Calculated properties

We ran r2SCAN meta-GGA on cobalt-site palladium (next to 8 Si) in VCo3Si5 in I-4m2, No. 119 (substituted fraction x = 1/12) and found that its lattice constant a is 3.782 Å, its lattice constant c is 16.33 Å, its mean distance from the doped site to its 8 nearest neighbours is 2.475 Å and its change in volume per atom is 1.791 %. When Zn3Ta2NbF18 in Immm, No. 71 is calculated with r2SCAN meta-GGA, the formation energy is -2.9 eV/atom. When indium-site manganese (site 1 of 2) in c-In2O3 (substituted fraction x = 1/16) is calculated with vdW-DF-cx (remark: doubtful: it includes the strain energy of another functional's geometry), the substitution energy is 0.3 eV. We ran HSE06 hybrid DFT on LiSrCrF6 in P312 and found that its theoretical widest gap near the Fermi level is 5.941 eV, its theoretical gap between filled and empty levels is 5.941 eV and its largest spin moment on one atom is 2.862 μB. When CaCu4SbAs in Cmmm is calculated with PET-OMat-S (machine-learned potential), the formation energy is -0.3 eV/atom. When ordered In0.6Al0.4P0.4As0.6 in Imm2, No. 44 is calculated with GGA-PBEsol, the theoretical band gap is 0.7 eV. We ran GGA-PBEsol on neutral yttrium on the iron site in Y3Fe4Si4 in I-43m, No. 217 (33-atom host supercell) and found that its density of states within about 0.4 eV of the Fermi level is 0.697 states/eV per atom. When a neutral gallium vacancy (site 1 of 3) in Ga5N2As3 in C2, No. 5 (30-site supercell, all Δμ = 0 relative to the elemental phases) is calculated with PET-OMat-S (machine-learned potential), the formation energy is 2.8 eV. When Ti2ZrMoC4 in R3m, No. 160 is calculated with r2SCAN meta-GGA, the lattice constant a is 3.131 Å, the lattice constant c is 30.71 Å, the density is 6.325 g/cm³, the mean distance to the nearest neighbour is 2.199 Å and the shortest distance between two atoms is 2.185 Å. We ran GGA-PBEsol on cobalt-site copper (16-fold site) in ZrCo5 in F-43m, No. 216 (substituted fraction x = 1/20) and found that its density of states within about 0.4 eV of the Fermi level is 1.347 states/eV per atom, its spin polarisation near the Fermi level is -65.22 %, its net spin moment of the cell is 23.65 μB and its largest spin moment on one atom is 1.655 μB. When Pt4Ni4Ga in I4/mmm, No. 139 is calculated with GAM, the density of states within about 0.2 eV of the Fermi level is 1.126 states/eV per atom, the spin polarisation near the Fermi level is -55.14 % and the largest spin moment on one atom is 0.616 μB. We ran HSE06 hybrid DFT on ScNb2Rh9 in P4/mmm, No. 123 and found that its formation energy is -0.7 eV/atom. We ran GGA-PBEsol on the (100) surface of rutile GeO2 in P42/mnm (6.6 Å film) and found that its ionization energy is 8.5 eV. We ran HSE06+D3(BJ) on W substituting for Ga in GaS in R-3m (1 in 14) and found that its theoretical gap between filled and empty levels is 0.879 eV, its net spin moment of the cell is 1 μB and its largest spin moment on one atom is 0.695 μB. When a (100)-oriented MgAg2TiSe4 surface in I-4, No. 82 (film thickness 14.8 Å) is calculated with HSE06 hybrid DFT, the electron affinity is 4.9 eV. When a (001)-oriented WNi8 surface in I4/mmm, No. 139 (film thickness 3.5 Å) is calculated with r2SCAN meta-GGA, the mean distance to the nearest neighbour is 2.394 Å, the distance between the film's outermost nuclei is 1.764 Å and the shortest distance between two atoms is 2.370 Å.